Compound	Space group	Case	measured	Theory	Remark	Result
Cu2ZnSnS3Se	P1	-1% uniaxial strain along [010]	-	r2SCANh	-	theoretical VBM–CBM gap 1.03 eV
MnOsAl	P4/nmm, tetragonal	+2% uniaxial deformation along [100]	-	N12-SX	-	D(E) averaged from about 0.2 eV below to about 0.2 eV above E<sub>F</sub> 0.371 states/eV per atom
In<sub>2</sub>GeTe	I-42d, tetragonal	under biaxial strain of +1.6% in the (001) plane	-	r2SCAN	-	frequency of the lowest Γ-point optical mode (negative values denote imaginary frequencies) 42.40 1/cm
ZnGa<sub>2</sub>GeN<sub>4</sub>	I-42m, tetragonal	-	-	LDA	-	ΔH<sub>f</sub> -0.60 eV atom⁻¹
PdPtNi2GeSi	P4mm	-0.8% uniaxial strain along [110]	-	r2SCAN	-	mean lateral strain ε<sub>lat</sub> 0.232 %
Ga<sub>4</sub>Al<sub>2</sub>P<sub>3</sub>As<sub>3</sub>	P-4m2, tetragonal	-	-	GFN1-xTB (tight binding)	-	Voigt–Reuss–Hill shear modulus 31.55 GPa; Hill-averaged Young's modulus 79.67 GPa; elastic tensor component C<sub>11</sub> 105.5 GPa; elastic tensor component C<sub>12</sub> 24.45 GPa; elastic tensor component C<sub>13</sub> 40.01 GPa; elastic tensor component C<sub>33</sub> 83.98 GPa
CdGaSbS	R3m, rhombohedral	-	-	PET-MAD-S 1.6 (machine-learned potential)	-	V/N 27.2 A^3/atom
TaMo<sub>5</sub>	P2/m, monoclinic	+2% uniaxial deformation along [100], cell otherwise fixed	-	HSE06	-	D(E) averaged from about 0.2 eV below to about 0.2 eV above E<sub>F</sub> 0.395 states/eV per atom; strain-induced change in total energy 8.288 meV per atom; applied uniaxial stress (σ > 0 for tension) 8.402 GPa
ZnInGaSeS<sub>2</sub>Te	P1, triclinic	-	-	HSE06	doubtful: it includes the strain energy of another functional's geometry	enthalpy of mixing ΔH<sub>mix</sub> from the P1 end members ZnInGaSe<sub>3</sub>Te and ZnInGaS<sub>3</sub>Te 2.147 meV per atom
Cu2HgSnS2TeSe	Cm	-	-	MACE-MPA-0 (machine-learned potential)	-	compression modulus 49 GPa
CsRbLi<sub>4</sub>Cl<sub>6</sub>	C2/m, monoclinic	-	-	OFR2	-	direction-averaged hole mass m<sub>h</sub> (harmonic mean) 1.220 m0
Zn<sub>5</sub>S<sub>3</sub>SeTe	Imm2, orthorhombic	-	-	r2SCAN	-	V/N 21.8 A^3/atom
SrS3	Pc	-	-	r2SCAN+D3(BJ)-ATM	-	direction-averaged hole mass m<sub>h</sub> (harmonic mean) 0.950 m0
CaAs<sub>2</sub>S<sub>4</sub>	R-3m, rhombohedral	-	-	rev-vdW-DF2	-	frequency of the lowest Γ-point optical mode (negative values denote imaginary frequencies) 40.35 1/cm
ZnHgSe<sub>2</sub>	Cm, monoclinic	-1% uniaxial deformation along [001]	-	r2SCAN	without LO-TO splitting	top zone-centre optical mode 208 1/cm
Ti<sub>3</sub>Ru	Immm, orthorhombic	under biaxial strain of -2% in the (001) plane	-	r2SCAN	-	maximum distance from Ti to its first-shell neighbors 3.315 angstrom; strain component in the direction normal to (001) 1.504 %
LiFe<sub>2</sub>IO<sub>6</sub>	R3, rhombohedral	-	-	PBEsol	-	ΔH<sub>f</sub> -1.10 eV atom⁻¹
wurtzite MgSe	P63mc	+2.4% biaxial strain in the (10-10) plane, other dimensions held	unstrained MgSe (zincblende, F-43m): band gap = 4.0 eV	evGW0@PBEsol	-	theoretical VBM–CBM gap 4.04 eV
Ni<sub>2</sub>PdSn	P4/mmm, tetragonal	-	-	r2SCAN	doubtful	bulk resistivity at room temperature 42.3 μΩ cm
Sr<sub>3</sub>Bi<sub>2</sub>O<sub>8</sub>	R-3m, rhombohedral	-	-	r2SCAN+D3(BJ)-ATM	without LO-TO splitting	top zone-centre optical mode 736 1/cm
MoGe	Cmcm	on the lattice of MoSi	-	r2SCAN	-	D(E) averaged from about 0.2 eV below to about 0.2 eV above E<sub>F</sub> 0.553 states/eV per atom; average electron speed at the Fermi level 3.697 10⁵ m/s; isotropically averaged Drude plasma energy 4.212 eV; ρ<sub>0λ</sub> averaged over transport directions 12.84 10⁻¹⁶ Ω m²
AgSnGaF6	P3	+1.5% biaxial strain in the (0001) plane	-	BEEF-vdW	-	theoretical VBM–CBM gap 3.58 eV
SrYAgTe<sub>3</sub>	Cmcm, orthorhombic	-	-	r2SCAN	-	V/N 31.3 A^3/atom
InAl<sub>5</sub>Sb<sub>6</sub>	C222, orthorhombic	-	-	r2SCAN	-	isotropic aggregate V<sub>S</sub> 2.612 km s⁻¹; Θ<sub>D</sub> (elastic) 277.1 K
V<sub>2</sub>Co<sub>3</sub>	I4/mmm, tetragonal	4 GPa	-	PBEsol	-	frequency of the lowest Γ-point optical mode (negative values denote imaginary frequencies) 104.2 1/cm
BeZnS<sub>2</sub>	P-4m2, tetragonal	under biaxial strain of +3% in the (001) plane	-	PET-OMat-S (machine-learned potential)	-	V/N 17.7 A^3/atom
K<sub>3</sub>Co<sub>2</sub>BiO<sub>6</sub>	C2/m, monoclinic	-	-	TM	not the ground state	net magnetization 0.50 Bohr magnetons per atom
ScV<sub>3</sub>B<sub>8</sub>	P6/mmm, hexagonal	-	-	PBEsol+DMFT	-	max. long-lived d moment (PM state) 0.137 μB; largest instantaneous d-electron local moment 1.765 μB; quasi-particle mass in units of the bare band mass 1.165
Rb2NaAlF6	P-3m1	-	-	HSE06	-	V/N 18.1 A^3/atom
GaAl2BSb4	R3m	-	-	HSE06	-	V/N 26.4 A^3/atom
Ga<sub>4</sub>AsBi<sub>3</sub>	R3m, rhombohedral	-	-	PBEsol	without LO-TO splitting	top zone-centre optical mode 232 1/cm
Na2HgTe2	I4/mmm	-	-	r2SCAN+D3(BJ)	doubtful	direction-averaged hole mass m<sub>h</sub> (harmonic mean) 0.737 m0